Calculated properties

When a gallium-on-tellurium antisite in GaTeCl (#58) is calculated with r2SCAN+rVV10 with HSE06 band edges (remark: further charges may be stable; From another starting structure this defect rearranged the whole cell, so a lower form exists, its energies are upper limits, and its levels may be wrong), the zero-phonon energy for hole capture at a centre of charge 0 is 1.55 eV, the Franck–Condon shift for hole capture at charge 0 is 0.92 eV, the mean phonon energy ħω for hole capture at q = 0 is 13 meV, the Huang–Rhys factor (lower bound) for hole capture in the 0 charge state is 69.4, the classical activation barrier to radiationless hole capture at a centre of charge 0 is 0.11 eV and the peak emission energy E_em for hole capture at charge 0 (if radiative) is 0.62 eV.
We ran r2SCAN with HSE06 band edges on lithium at the magnesium position in clinoenstatite (magnesium metasilicate) (4e site (0.24, 0.01, 0.46)) (remark: further charges may be stable) and found that its ZPL energy for electron capture by the 0 charge state is 4.66 eV, its Franck-Condon shift d_FC for capture of an electron by a center of charge 0 is 1.41 eV, its average phonon energy for electron capture in charge state 0 is 85 meV, its lower bound on the HR factor for electron capture at charge 0 is 16.7, its classical ΔE_b for nonradiative electron capture at charge 0 is 1.86 eV and its emission maximum assuming radiative electron capture by a center of charge 0 is 3.25 eV.